Relaxed structures from a DFT study of Hf(NMe2)4 adsorbed on hydroxylated monoclinic ZrO2(001), with 7.5 bridging OH per nm²

They can include metastable forms and reference structures, such as a clean host or a free molecule. Learned potentials proposed many of the starting structures, and made any amorphous part.

A slab (C8H40HfN4O72Zr32), relaxed in r2SCAN+rVV10 with the first 36 atoms held:
157
Lattice="10.2553 0 0 0 10.4642 0 0 0 36" pbc="T T F"
H 3.344 1.965 5.001
H 8.471 1.965 5.001
H 3.344 7.197 5
H 8.47 7.197 5.002
O 3.894 1.322 5.456
O 9.021 1.323 5.457
O 3.893 6.554 5.456
O 9.021 6.554 5.457
H 0.603 0.282 5.557
H 5.73 0.278 5.562
H 0.602 5.511 5.561
H 5.73 5.51 5.561
O 4.349 3.903 5.783
O 9.478 3.904 5.783
O 4.349 9.136 5.783
O 9.477 9.136 5.783
O 1.222 0.825 6.076
O 6.349 0.824 6.078
O 1.222 6.057 6.077
O 6.349 6.056 6.077
Zr 3.026 5.014 6.702
Zr 8.153 5.014 6.702
Zr 3.026 10.246 6.702
Zr 8.154 10.246 6.702
Zr 5.121 2.435 6.93
Zr 10.249 2.435 6.93
Zr 5.122 7.667 6.93
Zr 10.249 7.667 6.93
O 1.74 3.493 7.247
O 6.868 3.492 7.246
O 1.74 8.725 7.247
O 6.868 8.724 7.247
O 3.649 1.244 8.036
O 8.777 1.244 8.037
O 3.649 6.476 8.036
O 8.777 6.476 8.037
O 4.075 3.929 8.335
O 9.203 3.929 8.341
O 4.069 9.156 8.331
O 9.2 9.156 8.327
O 0.856 1.651 8.851
O 5.974 1.664 8.868
O 0.849 6.885 8.865
O 5.974 6.898 8.863
Zr 2.493 2.812 9.237
Zr 7.621 2.814 9.244
Zr 2.503 8.025 9.236
Zr 7.633 8.027 9.234
Zr 4.751 0.216 9.668
Zr 9.885 0.218 9.662
Zr 4.772 5.449 9.679
Zr 9.894 5.449 9.692
O 1.338 4.321 9.976
O 6.49 4.35 9.952
O 1.319 9.518 9.974
O 6.453 9.528 9.961
O 3.181 1.344 10.619
O 8.314 1.337 10.617
O 3.189 6.563 10.643
O 8.306 6.565 10.66
O 3.679 3.885 10.904
O 8.805 3.884 10.927
O 3.652 9.092 10.905
O 8.789 9.091 10.896
O 5.482 0.85 11.58
O 0.383 0.884 11.56
O 0.38 6.124 11.626
O 5.512 6.105 11.617
Zr 7.216 10.222 11.836
Zr 2.121 5.003 11.901
Zr 7.239 4.997 11.904
Zr 2.084 10.206 11.854
Zr 4.353 2.436 12.266
Zr 9.5 2.428 12.285
Zr 4.318 7.631 12.318
Zr 9.442 7.647 12.323
O 6.151 3.368 12.475
O 0.971 3.45 12.574
O 6.006 8.749 12.655
O 0.862 8.761 12.677
O 2.785 1.279 13.193
O 7.917 1.283 13.186
O 2.744 6.542 13.258
O 7.865 6.53 13.3
O 8.321 9.222 13.447
O 3.263 4.009 13.503
O 3.207 9.208 13.475
O 8.418 3.993 13.557
O 10.237 1.747 14.285
O 5.071 1.799 14.284
O 4.995 7.095 14.363
O 10.095 7.084 14.411
Zr 1.774 2.749 14.522
Zr 6.859 2.74 14.474
Zr 1.699 7.997 14.6
Zr 6.789 8.039 14.553
Zr 3.829 0.213 14.792
Zr 8.954 0.216 14.797
O 5.721 4.503 14.853
Zr 3.819 5.487 15.027
Zr 8.984 5.468 14.989
O 0.568 4.44 15.133
H 6.263 5.216 15.252
O 0.5 9.685 15.443
O 5.713 9.763 15.351
H 1.152 5.091 15.6
O 7.632 1.306 15.749
H 1.153 10.361 15.727
H 6.341 10.408 15.744
O 2.477 1.258 15.761
O 2.24 6.474 15.78
O 7.327 6.463 15.857
O 2.953 3.795 16.024
O 8.133 9.049 15.986
O 3.003 9.082 15.954
O 7.809 3.877 16.131
H 8.868 8.447 16.156
H 3.301 3.158 16.65
H 8.235 3.158 16.615
H 5.118 7.903 16.95
H 2.776 9.154 16.883
N 9.396 5.641 17.341
N 4.883 5.8 17.275
H 5.824 2.636 17.482
H 0.787 6.979 17.502
H 3.528 7.393 17.515
H 9.833 3.564 17.617
C 4.6 7.208 17.613
H 9.45 7.761 17.571
H 0.984 4.62 17.661
Hf 7.148 5.478 17.768
C 10.181 4.548 17.936
C 10.011 6.874 17.854
H 7.504 8.484 18.101
H 4.288 3.973 18.214
H 3.068 5.258 18.249
H 7.044 1.662 18.298
C 4.143 5.047 18.308
C 6.348 2.502 18.434
H 4.892 7.434 18.644
N 7.023 3.719 18.832
H 10.128 4.581 19.032
H 10.024 6.869 18.953
C 7.354 8.221 19.149
H 5.601 2.196 19.184
H 4.478 5.331 19.317
N 7.126 6.797 19.328
H 6.489 8.801 19.504
H 8.23 8.569 19.716
H 8.504 2.68 19.931
C 7.766 3.488 20.057
H 8.308 4.382 20.367
C 6.731 6.539 20.699
H 6.445 5.499 20.842
H 7.104 3.194 20.886
H 5.866 7.161 20.974
H 7.536 6.779 21.41

A slab (C8H40HfN4O72Zr32), relaxed in r2SCAN+rVV10 with the first 36 atoms held:
157
Lattice="10.2553 0 0 0 10.4642 0 0 0 36" pbc="T T F"
H 3.344 1.965 5.001
H 8.471 1.965 5.001
H 3.344 7.197 5
H 8.47 7.197 5.002
O 3.894 1.322 5.456
O 9.021 1.323 5.457
O 3.893 6.554 5.456
O 9.021 6.554 5.457
H 0.603 0.282 5.557
H 5.73 0.278 5.562
H 0.602 5.511 5.561
H 5.73 5.51 5.561
O 4.349 3.903 5.783
O 9.478 3.904 5.783
O 4.349 9.136 5.783
O 9.477 9.136 5.783
O 1.222 0.825 6.076
O 6.349 0.824 6.078
O 1.222 6.057 6.077
O 6.349 6.056 6.077
Zr 3.026 5.014 6.702
Zr 8.153 5.014 6.702
Zr 3.026 10.246 6.702
Zr 8.154 10.246 6.702
Zr 5.121 2.435 6.93
Zr 10.249 2.435 6.93
Zr 5.122 7.667 6.93
Zr 10.249 7.667 6.93
O 1.74 3.493 7.247
O 6.868 3.492 7.246
O 1.74 8.725 7.247
O 6.868 8.724 7.247
O 3.649 1.244 8.036
O 8.777 1.244 8.037
O 3.649 6.476 8.036
O 8.777 6.476 8.037
O 9.206 3.926 8.329
O 4.067 9.157 8.339
O 9.199 9.153 8.331
O 4.064 3.927 8.353
O 0.861 1.643 8.84
O 0.863 6.873 8.847
O 5.983 1.651 8.853
O 5.975 6.885 8.859
Zr 2.487 2.808 9.248
Zr 7.628 2.804 9.232
Zr 2.498 8.032 9.243
Zr 7.627 8.028 9.234
Zr 4.755 0.227 9.673
Zr 9.89 0.216 9.664
Zr 9.901 5.447 9.675
Zr 4.752 5.459 9.687
O 1.335 4.301 10.004
O 6.452 4.314 9.957
O 1.317 9.509 9.988
O 6.446 9.527 9.971
O 3.184 1.349 10.628
O 8.318 1.333 10.619
O 8.328 6.566 10.619
O 3.176 6.577 10.665
O 8.799 3.87 10.891
O 3.663 9.111 10.928
O 8.786 9.107 10.908
O 3.659 3.896 10.968
O 0.412 0.915 11.534
O 5.502 0.895 11.576
O 0.41 6.148 11.587
O 5.511 6.134 11.591
Zr 2.113 5.009 11.927
Zr 7.22 4.982 11.851
Zr 2.104 10.229 11.877
Zr 7.202 10.209 11.857
Zr 4.332 2.421 12.323
Zr 9.484 2.398 12.272
Zr 4.342 7.659 12.332
Zr 9.466 7.651 12.295
O 0.923 3.516 12.633
O 6.047 3.476 12.587
O 6.023 8.739 12.652
O 0.877 8.796 12.694
O 2.769 1.276 13.225
O 7.898 1.271 13.193
O 7.899 6.511 13.193
O 2.762 6.545 13.325
O 8.357 3.946 13.442
O 3.215 9.217 13.519
O 8.337 9.192 13.489
O 3.236 4.004 13.642
O 10.228 1.69 14.249
O 5.083 1.777 14.307
O 10.196 7.026 14.305
O 5.06 7.042 14.352
Zr 6.873 2.751 14.526
Zr 1.622 2.89 14.622
Zr 1.694 8.023 14.582
Zr 6.868 7.995 14.611
Zr 8.928 0.203 14.824
Zr 3.789 0.278 14.85
Zr 8.992 5.397 14.791
Zr 3.868 5.524 15.002
O 5.694 4.43 15.153
O 0.398 4.317 15.271
O 5.665 9.721 15.324
O 0.481 9.664 15.431
H 6.268 4.982 15.713
O 7.618 1.314 15.768
O 2.531 1.459 15.828
O 7.663 6.536 15.757
H 1.119 10.282 15.829
H 6.278 10.323 15.787
O 2.297 6.53 15.946
O 8.043 3.872 16.048
O 2.938 9.137 16.008
O 8.084 9.115 16.088
H 8.591 3.156 16.386
O 2.871 4.031 16.38
H 8.661 8.437 16.45
H 3.323 3.211 16.628
H 0.283 4.563 16.925
H 2.833 8.922 16.94
H 4.576 8.055 16.96
N 4.619 5.958 17.285
H 6.173 7.391 17.314
H 0.46 8.076 17.512
H 6.59 5.244 17.58
C 5.107 7.321 17.557
H 5.347 4.004 17.694
H 1.225 2.689 17.937
C 5.572 5.044 17.925
Hf 2.526 5.709 17.91
N 0.428 4.64 17.952
H 9.394 6.316 18.016
H 9.728 2.769 18.255
H 1.243 9.42 18.341
C 0.44 3.254 18.441
C 0.914 8.374 18.46
H 8.654 4.81 18.555
C 9.578 5.393 18.567
H 5.018 7.587 18.62
H 3.892 2.857 18.661
N 2.009 7.494 18.814
H 5.554 5.161 19.017
H 0.124 8.378 19.227
H 0.632 3.239 19.512
C 3.587 3.22 19.644
N 2.958 4.521 19.57
H 9.832 5.648 19.598
H 3.148 8.992 19.786
C 2.703 8.004 19.984
H 2.899 2.47 20.065
H 4.483 3.225 20.284
H 3.511 7.334 20.286
H 2.026 8.119 20.844
C 2.426 4.853 20.88
H 1.84 5.772 20.854
H 1.77 4.053 21.261
H 3.224 4.982 21.629

A slab (C8H40HfN4O72Zr32), relaxed in r2SCAN+rVV10 with the first 36 atoms held:
157
Lattice="10.2553 0 0 0 10.4642 0 0 0 36" pbc="T T F"
H 3.344 1.965 5.001
H 8.471 1.965 5.001
H 3.344 7.197 5
H 8.47 7.197 5.002
O 3.894 1.322 5.456
O 9.021 1.323 5.457
O 3.893 6.554 5.456
O 9.021 6.554 5.457
H 0.603 0.282 5.557
H 5.73 0.278 5.562
H 0.602 5.511 5.561
H 5.73 5.51 5.561
O 4.349 3.903 5.783
O 9.478 3.904 5.783
O 4.349 9.136 5.783
O 9.477 9.136 5.783
O 1.222 0.825 6.076
O 6.349 0.824 6.078
O 1.222 6.057 6.077
O 6.349 6.056 6.077
Zr 3.026 5.014 6.702
Zr 8.153 5.014 6.702
Zr 3.026 10.246 6.702
Zr 8.154 10.246 6.702
Zr 5.121 2.435 6.93
Zr 10.249 2.435 6.93
Zr 5.122 7.667 6.93
Zr 10.249 7.667 6.93
O 1.74 3.493 7.247
O 6.868 3.492 7.246
O 1.74 8.725 7.247
O 6.868 8.724 7.247
O 3.649 1.244 8.036
O 8.777 1.244 8.037
O 3.649 6.476 8.036
O 8.777 6.476 8.037
O 9.204 3.925 8.331
O 4.068 9.156 8.338
O 9.2 9.156 8.331
O 4.063 3.927 8.351
O 0.861 1.643 8.84
O 0.865 6.869 8.846
O 5.983 1.65 8.853
O 5.976 6.885 8.858
Zr 2.489 2.806 9.248
Zr 7.627 2.804 9.234
Zr 2.498 8.034 9.243
Zr 7.628 8.028 9.232
Zr 4.755 0.224 9.673
Zr 9.887 0.222 9.666
Zr 9.9 5.447 9.678
Zr 4.753 5.459 9.684
O 1.322 4.282 10.019
O 6.453 4.313 9.958
O 1.319 9.521 9.981
O 6.446 9.525 9.971
O 3.183 1.346 10.632
O 8.317 1.334 10.618
O 8.324 6.565 10.623
O 3.177 6.574 10.657
O 8.797 3.873 10.898
O 3.661 9.108 10.922
O 8.788 9.107 10.903
O 3.655 3.891 10.962
O 0.413 0.932 11.546
O 5.502 0.892 11.574
O 5.512 6.135 11.588
O 0.409 6.15 11.576
Zr 2.114 5.01 11.927
Zr 7.215 4.981 11.855
Zr 2.098 10.228 11.871
Zr 7.21 10.216 11.851
Zr 4.331 2.415 12.323
Zr 9.492 2.422 12.29
Zr 9.464 7.646 12.292
Zr 4.344 7.654 12.328
O 6.048 3.464 12.579
O 0.895 3.572 12.704
O 0.885 8.771 12.654
O 6.019 8.754 12.657
O 2.747 1.287 13.236
O 7.909 1.284 13.189
O 7.88 6.519 13.204
O 2.766 6.543 13.304
O 8.352 3.969 13.456
O 3.217 9.22 13.501
O 8.337 9.204 13.479
O 3.239 3.996 13.621
O 5.069 1.757 14.304
O 10.215 1.75 14.28
O 10.187 7.006 14.298
O 5.056 7.053 14.351
Zr 6.858 2.745 14.524
Zr 1.691 2.832 14.629
Zr 1.698 8.022 14.57
Zr 6.852 8.019 14.603
Zr 8.928 0.22 14.816
Zr 8.933 5.436 14.814
Zr 3.793 0.228 14.86
Zr 3.847 5.521 15.012
O 5.685 4.43 15.128
O 0.516 9.72 15.298
O 0.41 4.336 15.403
O 5.667 9.721 15.351
H 6.236 4.943 15.743
H 1.141 10.32 15.743
O 7.597 1.31 15.762
O 2.517 1.403 15.815
O 7.642 6.555 15.768
H 6.284 10.331 15.802
O 2.285 6.536 15.897
O 8.009 3.874 16.031
O 2.921 9.11 16.013
O 8.098 9.129 16.067
O 2.869 3.99 16.292
H 8.539 3.189 16.45
H 0.601 4.517 16.398
H 8.633 8.455 16.495
H 3.412 3.258 16.609
H 4.659 7.947 16.843
H 2.755 8.789 16.927
H 0.2 7.843 17.112
N 4.537 5.877 17.292
H 6.176 7.22 17.403
H 10.182 2.646 17.522
C 5.089 7.226 17.535
H 6.455 4.989 17.563
H 5.1 3.864 17.668
H 0.605 9.417 17.812
H 1.646 2.654 17.922
C 5.422 4.879 17.911
N 0.723 4.554 18.045
Hf 2.421 5.833 17.962
C 0.551 8.34 18.024
H 8.859 4.769 18.081
C 0.69 3.106 18.177
N 1.826 7.8 18.444
C 9.753 5.119 18.613
H 9.755 6.207 18.561
H 4.9 7.596 18.551
H 10.024 8.212 18.793
H 5.439 4.959 18.997
H 0.429 2.802 19.2
H 2.216 9.566 19.532
H 9.633 4.841 19.67
C 2.229 8.473 19.669
N 3.007 5.39 19.923
H 3.239 8.192 19.963
H 4.78 6.539 20.135
H 1.294 4.225 20.352
H 1.56 8.243 20.513
C 4.112 5.902 20.711
C 2.174 4.628 20.842
H 4.719 5.088 21.138
H 2.731 3.786 21.28
H 3.744 6.496 21.563
H 1.835 5.253 21.683

A slab (C8H40HfN4O72Zr32), relaxed in r2SCAN+rVV10 with the first 36 atoms held:
157
Lattice="10.2553 0 0 0 10.4642 0 0 0 36" pbc="T T F"
H 3.344 1.965 5.001
H 8.471 1.965 5.001
H 3.344 7.197 5
H 8.47 7.197 5.002
O 3.894 1.322 5.456
O 9.021 1.323 5.457
O 3.893 6.554 5.456
O 9.021 6.554 5.457
H 0.603 0.282 5.557
H 5.73 0.278 5.562
H 0.602 5.511 5.561
H 5.73 5.51 5.561
O 4.349 3.903 5.783
O 9.478 3.904 5.783
O 4.349 9.136 5.783
O 9.477 9.136 5.783
O 1.222 0.825 6.076
O 6.349 0.824 6.078
O 1.222 6.057 6.077
O 6.349 6.056 6.077
Zr 3.026 5.014 6.702
Zr 8.153 5.014 6.702
Zr 3.026 10.246 6.702
Zr 8.154 10.246 6.702
Zr 5.121 2.435 6.93
Zr 10.249 2.435 6.93
Zr 5.122 7.667 6.93
Zr 10.249 7.667 6.93
O 1.74 3.493 7.247
O 6.868 3.492 7.246
O 1.74 8.725 7.247
O 6.868 8.724 7.247
O 3.649 1.244 8.036
O 8.777 1.244 8.037
O 3.649 6.476 8.036
O 8.777 6.476 8.037
O 4.07 3.921 8.33
O 9.195 3.923 8.332
O 4.075 9.159 8.336
O 9.197 9.161 8.347
O 5.987 1.642 8.85
O 5.988 6.874 8.839
O 0.849 1.654 8.864
O 0.855 6.884 8.853
Zr 2.502 2.795 9.236
Zr 7.629 2.793 9.237
Zr 2.494 8.043 9.239
Zr 7.618 8.04 9.242
Zr 4.77 0.218 9.682
Zr 9.89 0.222 9.692
Zr 4.754 5.453 9.662
Zr 9.883 5.452 9.666
O 1.318 4.287 9.974
O 6.436 4.271 9.982
O 6.462 9.54 9.991
O 1.334 9.554 9.97
O 3.19 1.332 10.641
O 3.183 6.568 10.618
O 8.314 6.573 10.616
O 8.306 1.338 10.663
O 3.656 3.866 10.909
O 8.782 3.866 10.908
O 3.672 9.111 10.908
O 8.793 9.122 10.94
O 5.528 6.149 11.528
O 0.38 0.895 11.619
O 5.531 0.915 11.594
O 0.378 6.119 11.563
Zr 7.213 4.988 11.848
Zr 2.081 4.978 11.854
Zr 2.111 10.229 11.889
Zr 7.238 10.234 11.913
Zr 4.322 2.408 12.318
Zr 9.445 2.417 12.332
Zr 4.351 7.648 12.278
Zr 9.491 7.66 12.29
O 0.959 8.686 12.567
O 6.071 8.72 12.604
O 0.857 3.531 12.671
O 5.972 3.569 12.705
O 2.78 6.513 13.191
O 7.909 6.517 13.188
O 2.75 1.301 13.25
O 7.857 1.3 13.316
O 3.189 3.974 13.474
O 8.315 3.982 13.465
O 3.255 9.227 13.501
O 8.39 9.224 13.58
O 5.123 6.908 14.227
O 10.224 6.994 14.284
O 5.032 1.799 14.35
O 10.107 1.855 14.4
Zr 1.757 7.984 14.524
Zr 6.85 7.983 14.525
Zr 1.695 2.783 14.607
Zr 6.8 2.797 14.587
Zr 3.818 5.429 14.817
Zr 8.948 5.464 14.799
Zr 3.789 0.242 14.962
Zr 8.96 0.26 15
O 0.544 9.684 15.105
O 5.536 9.482 15.175
O 0.51 4.462 15.41
O 5.658 4.448 15.458
H 1.106 10.268 15.654
O 2.321 1.291 15.788
O 2.506 6.532 15.754
O 7.643 6.565 15.764
O 7.418 1.318 15.932
H 1.141 5.057 15.859
H 6.287 5.073 15.869
O 2.951 3.881 16.031
O 8.13 3.873 16.009
H 5.749 9.937 16.014
O 2.838 9.085 16.059
H 8.842 3.252 16.201
O 7.841 9.166 16.187
H 3.503 3.265 16.521
H 3.331 8.416 16.539
H 8.299 8.455 16.653
H 5.213 2.601 17.104
N 5.024 0.492 17.356
N 9.524 0.475 17.352
H 0.894 1.849 17.458
H 3.598 2.015 17.636
H 9.548 2.601 17.563
H 9.981 8.872 17.63
H 1.128 9.936 17.631
C 4.684 1.873 17.727
H 6.179 7.826 17.695
C 10.131 1.724 17.838
Hf 7.336 0.351 17.855
C 0.079 9.859 17.934
H 7.615 3.387 18.133
H 4.48 9.06 18.157
C 4.315 10.121 18.342
H 3.236 10.31 18.311
H 7.48 7.004 18.547
C 6.719 7.794 18.643
H 4.939 2.097 18.769
H 10.175 1.731 18.936
N 7.303 9.079 18.964
H 0.056 9.898 19.03
C 7.436 3.138 19.179
N 7.253 1.71 19.377
H 6.01 7.472 19.421
H 4.659 10.328 19.366
H 6.537 3.692 19.491
H 8.276 3.527 19.773
H 8.833 8.196 20.126
C 8.051 8.967 20.204
H 8.541 9.907 20.462
C 6.824 1.463 20.741
H 6.566 0.417 20.894
H 5.933 2.063 20.979
H 7.402 8.685 21.047
H 7.599 1.741 21.471

A slab (C8H40HfN4O72Zr32), relaxed in r2SCAN+rVV10 with the first 36 atoms held:
157
Lattice="10.2553 0 0 0 10.4642 0 0 0 36" pbc="T T F"
H 3.344 1.965 5.001
H 8.471 1.965 5.001
H 3.344 7.197 5
H 8.47 7.197 5.002
O 3.894 1.322 5.456
O 9.021 1.323 5.457
O 3.893 6.554 5.456
O 9.021 6.554 5.457
H 0.603 0.282 5.557
H 5.73 0.278 5.562
H 0.602 5.511 5.561
H 5.73 5.51 5.561
O 4.349 3.903 5.783
O 9.478 3.904 5.783
O 4.349 9.136 5.783
O 9.477 9.136 5.783
O 1.222 0.825 6.076
O 6.349 0.824 6.078
O 1.222 6.057 6.077
O 6.349 6.056 6.077
Zr 3.026 5.014 6.702
Zr 8.153 5.014 6.702
Zr 3.026 10.246 6.702
Zr 8.154 10.246 6.702
Zr 5.121 2.435 6.93
Zr 10.249 2.435 6.93
Zr 5.122 7.667 6.93
Zr 10.249 7.667 6.93
O 1.74 3.493 7.247
O 6.868 3.492 7.246
O 1.74 8.725 7.247
O 6.868 8.724 7.247
O 3.649 1.244 8.036
O 8.777 1.244 8.037
O 3.649 6.476 8.036
O 8.777 6.476 8.037
O 4.067 3.925 8.339
O 9.199 3.921 8.331
O 9.205 9.158 8.33
O 4.064 9.159 8.353
O 0.863 1.641 8.847
O 0.86 6.876 8.841
O 5.976 1.653 8.859
O 5.984 6.882 8.851
Zr 2.498 2.801 9.243
Zr 7.627 2.797 9.233
Zr 2.487 8.041 9.249
Zr 7.627 8.037 9.233
Zr 4.752 0.228 9.688
Zr 9.901 0.216 9.676
Zr 9.89 5.449 9.664
Zr 4.754 5.46 9.673
O 1.318 4.28 9.986
O 6.445 4.295 9.972
O 1.335 9.534 10.004
O 6.451 9.544 9.959
O 8.327 1.335 10.62
O 3.184 6.582 10.629
O 8.318 6.566 10.619
O 3.176 1.346 10.664
O 3.663 3.88 10.928
O 8.785 3.876 10.908
O 8.798 9.104 10.893
O 3.658 9.129 10.97
O 0.411 6.148 11.535
O 0.41 0.917 11.586
O 5.511 0.905 11.59
O 5.503 6.131 11.575
Zr 2.103 4.999 11.877
Zr 7.202 4.978 11.857
Zr 2.113 10.242 11.928
Zr 7.219 10.216 11.854
Zr 4.343 2.428 12.331
Zr 9.464 2.418 12.294
Zr 9.484 7.633 12.274
Zr 4.331 7.653 12.325
O 6.042 8.714 12.593
O 0.921 8.753 12.636
O 6.022 3.511 12.654
O 0.878 3.56 12.685
O 7.896 1.28 13.195
O 2.767 6.509 13.226
O 7.896 6.505 13.193
O 2.764 1.315 13.321
O 8.355 9.18 13.446
O 3.214 3.987 13.518
O 8.337 3.961 13.489
O 3.233 9.238 13.647
O 10.225 6.929 14.249
O 10.196 1.794 14.302
O 5.082 7.007 14.307
O 5.062 1.809 14.352
Zr 6.87 7.985 14.529
Zr 1.692 2.794 14.576
Zr 6.869 2.765 14.612
Zr 1.62 8.126 14.625
Zr 8.992 0.167 14.796
Zr 8.925 5.439 14.822
Zr 3.785 5.511 14.852
Zr 3.866 0.295 15.003
O 5.687 9.657 15.166
O 5.66 4.487 15.328
O 0.396 9.551 15.281
O 0.482 4.441 15.41
H 6.261 10.201 15.734
O 7.669 1.311 15.762
H 1.12 5.059 15.811
H 6.273 5.088 15.794
O 7.617 6.551 15.77
O 2.529 6.695 15.828
O 2.294 1.3 15.934
O 2.928 3.906 16.01
O 8.084 3.89 16.088
O 8.039 9.109 16.053
H 8.582 8.392 16.395
O 2.874 9.271 16.392
H 8.654 3.209 16.455
H 3.335 8.457 16.639
H 2.815 3.675 16.938
H 0.286 9.751 16.944
H 4.571 2.835 16.963
N 4.61 0.738 17.292
H 6.163 2.172 17.344
H 0.362 2.723 17.423
H 6.583 0.029 17.591
C 5.092 2.101 17.568
H 5.341 9.25 17.707
Hf 2.514 0.498 17.908
C 5.564 10.292 17.935
H 1.329 7.911 17.951
N 0.448 9.829 17.968
H 9.333 0.975 18.055
H 1.056 4.149 18.192
H 9.832 7.917 18.269
C 0.792 3.092 18.358
C 0.522 8.443 18.455
C 9.577 0.067 18.606
H 4.986 2.368 18.631
H 8.682 9.902 18.617
N 1.937 2.297 18.751
H 3.926 8.193 18.807
H 5.546 10.415 19.026
H -0.001 3.079 19.122
H 0.714 8.438 19.527
H 9.84 0.336 19.631
N 2.944 9.871 19.635
H 2.993 3.893 19.658
C 3.605 8.59 19.771
C 2.592 2.896 19.9
H 3.424 2.28 20.246
H 2.932 7.843 20.22
H 4.495 8.644 20.418
H 1.897 3.024 20.745
H 1.782 0.684 20.85
C 2.378 10.238 20.921
H 1.722 9.443 21.313
H 3.157 10.402 21.682

A slab (C8H40HfN4O72Zr32), relaxed in r2SCAN+rVV10 with the first 36 atoms held:
157
Lattice="10.2553 0 0 0 10.4642 0 0 0 36" pbc="T T F"
H 3.344 1.965 5.001
H 8.471 1.965 5.001
H 3.344 7.197 5
H 8.47 7.197 5.002
O 3.894 1.322 5.456
O 9.021 1.323 5.457
O 3.893 6.554 5.456
O 9.021 6.554 5.457
H 0.603 0.282 5.557
H 5.73 0.278 5.562
H 0.602 5.511 5.561
H 5.73 5.51 5.561
O 4.349 3.903 5.783
O 9.478 3.904 5.783
O 4.349 9.136 5.783
O 9.477 9.136 5.783
O 1.222 0.825 6.076
O 6.349 0.824 6.078
O 1.222 6.057 6.077
O 6.349 6.056 6.077
Zr 3.026 5.014 6.702
Zr 8.153 5.014 6.702
Zr 3.026 10.246 6.702
Zr 8.154 10.246 6.702
Zr 5.121 2.435 6.93
Zr 10.249 2.435 6.93
Zr 5.122 7.667 6.93
Zr 10.249 7.667 6.93
O 1.74 3.493 7.247
O 6.868 3.492 7.246
O 1.74 8.725 7.247
O 6.868 8.724 7.247
O 3.649 1.244 8.036
O 8.777 1.244 8.037
O 3.649 6.476 8.036
O 8.777 6.476 8.037
O 9.206 3.926 8.33
O 4.067 9.157 8.339
O 9.199 9.153 8.331
O 4.064 3.927 8.353
O 0.861 1.643 8.84
O 0.863 6.873 8.847
O 5.984 1.651 8.852
O 5.975 6.885 8.859
Zr 2.487 2.809 9.249
Zr 7.628 2.805 9.233
Zr 2.498 8.033 9.243
Zr 7.627 8.029 9.234
Zr 4.755 0.228 9.673
Zr 9.89 0.217 9.664
Zr 9.901 5.448 9.675
Zr 4.752 5.46 9.688
O 1.335 4.302 10.005
O 6.452 4.313 9.958
O 1.318 9.51 9.988
O 6.446 9.527 9.971
O 8.319 1.334 10.619
O 3.184 1.35 10.628
O 8.328 6.567 10.619
O 3.176 6.579 10.665
O 8.799 3.872 10.892
O 3.664 9.112 10.928
O 8.786 9.108 10.908
O 3.658 3.898 10.97
O 0.413 0.917 11.534
O 5.503 0.898 11.575
O 5.511 6.137 11.59
O 0.411 6.15 11.586
Zr 2.113 5.01 11.928
Zr 7.219 4.984 11.852
Zr 2.104 10.231 11.877
Zr 7.203 10.211 11.857
Zr 4.332 2.422 12.324
Zr 9.485 2.4 12.273
Zr 4.342 7.66 12.332
Zr 9.466 7.651 12.294
O 0.923 3.52 12.636
O 6.045 3.48 12.59
O 6.023 8.742 12.652
O 0.877 8.797 12.691
O 2.769 1.278 13.226
O 7.898 1.273 13.193
O 7.898 6.513 13.193
O 2.763 6.547 13.324
O 8.357 3.948 13.443
O 3.215 9.22 13.518
O 8.337 9.193 13.489
O 3.235 4.006 13.646
O 10.228 1.693 14.249
O 5.083 1.777 14.307
O 10.197 7.027 14.303
O 5.062 7.042 14.352
Zr 6.872 2.753 14.528
Zr 1.621 2.893 14.625
Zr 1.694 8.027 14.579
Zr 6.869 7.997 14.611
Zr 8.928 0.206 14.823
Zr 8.992 5.399 14.792
Zr 3.787 0.281 14.852
Zr 3.867 5.527 15.003
O 5.69 4.427 15.16
O 0.397 4.319 15.276
O 5.663 9.723 15.324
O 0.48 9.666 15.426
H 6.264 4.976 15.724
O 7.619 1.316 15.769
O 2.533 1.466 15.829
O 7.667 6.54 15.757
H 1.119 10.279 15.831
H 6.276 10.324 15.788
O 2.296 6.536 15.943
O 2.934 9.141 16.009
O 8.042 3.876 16.05
O 8.084 9.119 16.087
H 8.591 3.162 16.389
O 2.873 4.042 16.39
H 8.659 8.439 16.449
H 3.327 3.224 16.639
H 0.286 4.572 16.931
H 4.593 8.067 16.948
H 2.839 8.906 16.938
N 4.62 5.972 17.287
H 6.184 7.395 17.322
H 0.443 8.085 17.502
H 6.589 5.249 17.584
C 5.114 7.333 17.554
H 5.339 4.015 17.705
C 5.569 5.056 17.931
Hf 2.527 5.731 17.911
H 1.244 2.709 17.953
N 0.434 4.655 17.956
H 9.391 6.324 18.019
H 9.746 2.781 18.27
H 1.216 9.441 18.319
C 0.899 8.393 18.446
C 0.455 3.272 18.453
H 8.659 4.814 18.559
C 9.58 5.403 18.571
H 5.017 7.606 18.615
H 3.892 2.896 18.707
N 2.006 7.526 18.796
H 5.553 5.18 19.022
H 0.114 8.391 19.218
H 0.647 3.264 19.525
N 2.954 4.57 19.591
H 9.832 5.659 19.602
C 3.587 3.272 19.684
H 3.14 9.038 19.751
C 2.7 8.05 19.959
H 2.901 2.526 20.117
H 4.482 3.288 20.325
H 3.511 7.386 20.268
H 2.023 8.171 20.819
C 2.414 4.917 20.895
H 1.826 5.833 20.854
H 1.758 4.12 21.282
H 3.208 5.058 21.646
